Computed values

DD-r2SCAN predicts that P on the Si site neighboring an interstitial N atom in 4H-SiC (lowest-energy configuration for each charge state) (remark: not checked against measurements) has a defect relaxation volume for q = 0 of 8.1 Å3, a strain derivative of the formation energy in charge state 0 under tensile biaxial strain in the (001) plane of -345 meV/%, a strain sensitivity of the defect formation energy under [100] uniaxial tensile stress, signed minimum over orientations (q = 0) of -224 meV/% and a strain derivative of the defect formation energy for uniaxial stress along [100] (tensile strain positive), charge state 0, maximum over defect orientations of 35 meV/%.